DFT results

formula	case	method	remark	result
α-cristobalite SiO2(101) surface with 4.9 single silanol groups/nm²	reaction O-SnMe3* + H2O → O-SnMe2(OH)* + CH4 (co-reactant's ligand exchange; following O-H* + SnMe4 → O-SnMe3* + CH4; the grafted Sn is bonded to one O of the surface), A_cell = 1.63 nm²	r2SCAN+rVV10	-	vacuum-referenced highest occupied level of the reacted slab once any volatile product has desorbed -7.26 eV; post-reaction slab LUMO (vs. vacuum, any volatile product removed) -1.25 eV; outward dipole of the supercell after the reaction and removal of any gaseous by-product, minus that of the pre-reaction surface 0.13 e Å
a-In–Ga–Zn–O with cation ratio In:Ga:Zn = 1:1:2	Zn atom (bonded to 4 O; 3.07 Å from the defect) at an O vacancy with one H 3.1 Å away (charge -1; as H on metal; the missing O was bonded to 2 Ga and 1 Zn; the metals nearest to the vacant site are In at 1.8 Å, Zn at 2.1 Å, Ga at 2.7 Å, In at 3.0 Å and Ga at 3.1 Å)	r²SCAN	such values missed their lab check; a learned potential made the glass; it may ionize in a larger cell; metals trap two of the electrons, and in HSE06 such forms are almost never as stable as charge +1	C_Q(⁶⁷Zn) -18.3 MHz; quadrupolar asymmetry 0.52
Sn on Zr's site in amorphous Cu50Zr50	mean over sites	r²SCAN	a learned potential made the glass	atoms-in-molecules (AIM) charge on Sn -0.54 e; QTAIM atomic volume of Sn 23.7 Å3; magnetic moment on Sn 0 μ_B; distance from Sn to its nearest neighbor 2.70 Å
amorphous In-Ga-O with In:Ga = 3:1	In atom (bonded to 5 O and 1 H; to 5 O without the defect; 2.32 Å from the defect) at an O vacancy holding one H (charge -1; as H on metal; the missing O was bonded to 4 In; nearest metals In at 1.7 Å, In at 2.3 Å, In at 2.4 Å, In at 2.7 Å and In at 3.2 Å)	HSE06 on r2SCAN geometries	such values missed their lab check, which had only other elements; a learned potential made the glass; it may ionize in a larger cell; metals trap two of the electrons, and in HSE06 such forms are almost never as stable as charge +1; the sign means little, as η is near 1	¹¹⁵In NQCC (C_Q) -175 MHz
rutile-type TiO2 with 1 Pb on the Ti sublattice and 2 F on the O sublattice per 16-formula-unit cell	energetically most favorable arrangement found, stress-free (C2), referred to the ideal rutile cell with a ≤ b	PBEsol on r2SCAN+rVV10 geometries	this method missed its lab check; the rutile cell can't hold a distortion that may lower it	optical dielectric constant ε_opt (E ∥ a) 7.08; ε∞ (E ∥ b) 7.08; optical-frequency dielectric constant for E ∥ c 8.34
aqueous cleavage of the Si-O bond of SiF3-OAl(OH)3⁻ (a cluster model of a silicate of Al) by water (helped by H3PO4)	3 extra explicit H2O, [etchant] = 1 M, associative pathway	PBE0-D3(BJ)/SMD//B3LYP-D4	this method missed its lab check; the change with temperature is unreliable; the vibrations don't confirm a saddle; the metal has fewer neighbors than in many solids, so may react far more easily than its film; the metal may hold too few waters; forms with a further bridge, which can be much lower, were left out	log10 of the pseudo-first-order Eyring rate constant per bond in s⁻¹ at 80 °C and 1 mol/L etchant 4.4; log10 of the pseudo-first-order Eyring rate constant per bond in s⁻¹ at 160 °C and 1 mol/L etchant 3.4
one Nb atom on free-standing monolayer 1T-TiS2 with one S vacancy in the upper face	where it lands from below	r2SCAN+rVV10	the spin state depends on the k-mesh	atomic moment of niobium by Hirshfeld analysis 0.02 μ_B; total magnetization 0.9 μ_B
NH3-aided water scission of the Si-O bond in Si(OH)3-OH, in the aqueous phase	3 extra explicit H2O, [etchant] = 1 M, associative pathway	ωB97M-V/SMD//B3LYP-D4	this method missed its lab check	Gibbs free energy barrier at 25 °C (largest rise from the reactants or any preceding minimum) 59.6 kJ/mol; log10 of the pseudo-first-order Eyring rate constant per bond in s⁻¹ at 25 °C and 1 mol/L etchant 2.4; log_10 of the second-order transition-state theory rate constant per bond in M⁻¹ s⁻¹ (25 °C, dilute limit) 2.4
O vacancy near the amorphous Y2O3/amorphous SiO2 interface	at a depth of 4.3 Å in amorphous SiO2 from interface 1, 2-fold coordinated by Si	r²SCAN	one site in one model; not converged with the cell's size; the same calculation in HSE06 missed its lab check	effective electron correlation energy, U_eff, of the defect in charge state +1 -1.96 eV
β-Si3N4 (0001) with surface densities of 6.0 nm⁻² for NH2 and 6.0 nm⁻² for NH	C atom (in a molecule with no bond to the surface; bonded to 2 H, N and C; one of 8 alike) of intact adsorbed Hf(NEt2)4, surface coverage 0.67 nm⁻²	HSE06 ΔSCF on r2SCAN+rVV10 geometries	not checked against measurements	core-level C 1s binding-energy shift (relative to C bonded to 2 H, N and C in gaseous Hf(NEt2)4, a mean over 8 such atoms) -0.97 eV
gaseous MgH(NEt2)⁺	doublet, cation of: (diethylamido)hydridomagnesium	ωB97X-D3(BJ)	-	Hirshfeld charge q(Mg) 0.67 e; Hirshfeld charge of the monatomic H ligand on the Mg center -0.19 e; Hirshfeld charge on the NEt2 ligand 0.52 e; integrated spin density on the Mg atom (Hirshfeld partitioning) 0.04; Hirshfeld spin population on the terminal H atom bonded to the central Mg 0.00; Hirshfeld spin population of the diethylamido group 0.97
wurtzite beryllia	potassium interstitial	DD-RSH-CAM	a lower state may be missing; the carriers may be the host's own; a further charge may be stable; this method missed its lab check	highest stable charge state 1 e
MoCp(CO)2(NO) adsorbed on Mo(321) precovered with 6.6 CO per nm²	slab cell with a surface area of 1.67 nm²	optB88-vdW//rev-vdW-DF2	the same calculation in rev-vdW-DF2 missed its lab check on clean surfaces; it may split as it lands	weakening of adsorption relative to the clean surface (positive if weaker) 1.33 eV
orthorhombic tantalum(V) nitride	manganese replacing tantalum, 8f position, CN = 6 (N), average neighbour distance 2.09 Å	DD-RSH-CAM	a lower state may be missing; a further charge may be stable; this method missed its lab check	lower limit of the stable charge states -2 e
Au monomer on Rh(110)	-	transition-state theory on RPBE with PBEsol's prefactor	the same calculation in r2SCAN+rVV10 missed its lab check on barriers	k_hop,2 per path, second-easiest direction (T = 25 °C) 0.22 s⁻¹; k_hop,2 per path, second-easiest direction (T = 100 °C) 90 s⁻¹; k_hop,2 per path, second-easiest direction (T = 250 °C) 87000 s⁻¹; k_hop,2 per path, second-easiest direction (T = 400 °C) 3.9e+06 s⁻¹
interstitial O near the interface of amorphous La2O3 on amorphous SiO2	3.2 Å into the amorphous La2O3 from interface 1, bonded to 4 La + 1 O at charge +2, bonded to 4 La at charge -2	TASK	one site in one model; a metastable level in HSE06; includes a wider rearrangement of the stack; the defect moves or rebonds away from this site; not converged with the cell's size; the same calculation in HSE06 missed its lab check	+2/+1 trap level above the valence band edge of amorphous La2O3 1.25 eV; +1/0 trap level above the valence band edge of amorphous La2O3 0.79 eV